First-principles data

formula & symmetry & system & theory & result & measured \\
\hline
L21 Ru₂VGe & - & - & DFT-PBE & average volume per atom 13.7 Å³/atom & - \\
LuCu₅S₄ & No. 12 & - & DFT-r2SCAN & magnetization M 0.00 μB/atom & - \\
Cs2TiN2 & Ibam & - & DFT-PBE & heat of formation -0.59 eV per atom & - \\
AlCmO₃ & No. 167 & - & DFT-r2SCAN & highest hole effective mass in any crystal direction 2.28 m_0; hole DOS mass 9.38 m_0; splitting between the top two valence bands at the VBM 0.77 eV; minimum splitting between the top two valence bands near the VBM 0.01 eV & - \\
Li₃Mg₂Hf₂B₂ & No. 187 & - & DFT-r2SCAN & D_calc 4.58 g/cm³; E_hull (compound itself excluded from the hull) 40 meV per atom; cohesive energy per atom 4.03 eV per atom; N(E_F) 0.36 per eV per atom & - \\
CsSrYCl₆ & No. 149 & - & DFT-PBE & magnetization M 0.00 μB/atom & - \\
Li₂FeSiO₄ & No. 4 & - & a learned potential, harmonic, on a structure that the potential relaxed and DFT didn't & MLIP-predicted lowest ω_opt(Γ) (< 0 if imaginary) 106 1/cm; highest Γ-point phonon frequency without LO-TO splitting (machine-learning potential) 995 1/cm; lowest phonon frequency at cell-doubling wavevectors from a machine-learning potential (negative if imaginary) 74 1/cm; largest imaginary phonon frequency from a machine-learning potential (given as negative, 0 if none) 0 1/cm; highest phonon frequency from a machine-learned interatomic potential 1044 1/cm; average phonon frequency from a machine-learning interatomic potential 446 1/cm & - \\
NaCr₂H₆ & No. 225 & - & DFT-r2SCAN & maximum magnetic moment on an individual atom 2.48 μB; saturation magnetisation μ_0M_s 0.00 T; absolute spin polarisation at the Fermi level 0.0 %; energy of the lowest non-ferromagnetic order relative to the ferromagnetic state -7.9 meV per magnetic atom & - \\
KFeSe2 & P21/c & transition: Néel & r2SCAN fit to orders, mean field & Néel temperature in the mean-field approximation from a fit to the energies of magnetic configurations 1997 K & - \\
Na₂HfSe₃ & No. 12 & - & r2SCAN+D3 & heat of formation -1.56 eV per atom & - \\
Zn₄FeScO₇ & No. 156 & - & r2SCAN+U & maximum magnetic moment on an individual atom 3.75 μB; saturation magnetisation μ_0M_s 0.00 T; energy of the lowest non-ferromagnetic order relative to the ferromagnetic state -240.9 meV per magnetic atom & - \\
CsTlTiO₃ & No. 4 & - & HSEsol & average volume per atom 20.0 Å³/atom & - \\
Mn₉Pd₁₀Pb & No. 83 & - & DFT-r2SCAN & D_calc 9.60 g/cm³; E_hull (compound itself excluded from the hull) 53 meV per atom; cohesive energy per atom 4.11 eV per atom; N(E_F) 0.35 per eV per atom & - \\
HgIn₂GeTe₄ & No. 121 & - & r2SCAN+rVV10 & magnetization M 0.00 μB/atom & - \\
LiCoFe4O8 & Cm & - & r2SCAN+U & average volume per atom 10.5 Å³/atom & - \\
WBe₂C₂ & No. 194 & - & r2SCAN+rVV10 & average volume per atom 8.0 Å³/atom & - \\
CeNiAl & No. 189 & compare: mixture & DFT-PBEsol & volume V from the PBE functional revised for solids (PBEsol) 17.80 Å³/atom; PBEsol formation enthalpy ΔH_f at 0 K -0.525 eV per atom & - \\
PbBiO₂F & No. 62 & - & r2SCAN+rVV10 & D_calc 8.98 g/cm³; cohesive energy per atom 4.14 eV per atom & - \\
Pb₄Cu₃TcO₁₂ & No. 146 & - & DFT-r2SCAN & heat of formation -1.01 eV per atom & - \\
Sr₂CaSnSe₄ & No. 123 & - & DFT-r2SCAN & heat of formation -1.85 eV per atom & - \\
Pt₈In₂B & No. 123 & - & DFT-r2SCAN & D_calc 17.74 g/cm³; E_hull (compound itself excluded from the hull) 52 meV per atom; cohesive energy per atom 5.47 eV per atom; N(E_F) 0.68 per eV per atom & - \\
Li₂SiF₆ & No. 18 & - & the Bethe-Salpeter equation (on r2SCAN's bands) & S_1 exciton binding energy (BSE) 2.095 eV; splitting between the lowest singlet and the lowest bright exciton 271 meV; offset above S_1 of the lowest singlet exciton that is not optically dark 54 meV; total oscillator strength f_tot of the first bright exciton 0.13 per nm³; lowest bright exciton oscillator strength for optimally polarised light 0.4 per nm³; energy of the lowest singlet exciton relative to the lowest triplet 268.4 meV & - \\
Th₃Pt₃Sb₄ & No. 220 & - & DFT-PBE & heat of formation -1.14 eV per atom & - \\
NbPS & No. 71 & - & DFT-r2SCAN & shear modulus G 84.2 GPa; Young's modulus 213 GPa & - \\
Mn(OH)Cl & No. 186 & - & r2SCAN+U+rVV10 & maximum magnetic moment on an individual atom 4.24 μB; saturation magnetisation μ_0M_s 0.00 T; energy of the lowest non-ferromagnetic order relative to the ferromagnetic state -5 meV per magnetic atom & - \\
LaAuGe & F-43m & - & DFT-PBE & calculated band gap 0.00 eV & - \\
Li₃La₂N₃ & No. 166 & - & DFT-r2SCAN & D_calc 5.36 g/cm³; E_hull (compound itself excluded from the hull) 36 meV per atom; cohesive energy per atom 4.32 eV per atom & - \\
LaPtSi & No. 44 & - & DFT-r2SCAN & calculated band gap 0.00 eV & LaPtSi (tI12, I41md): band gap = 0 eV (a metal, no gap) \\
Be₁₁CAs₆ & No. 146 & - & r2SCAN+rVV10 & calculated minimum direct band gap 1.85 eV & - \\
ZrSiO₄ & No. 141 & - & DFT-HSE06 & calculated band gap 6.45 eV & band gap = 6.5 eV (body-centred tetragonal, approximate experimental value) \\
tetragonal Sr₂FeOsO₆ & - & - & DFT-r2SCAN & magnetization M 0.00 μB/atom & - \\
Zr₂Se₃I & No. 11 & - & r2SCAN+rVV10 & heat of formation -1.44 eV per atom & - \\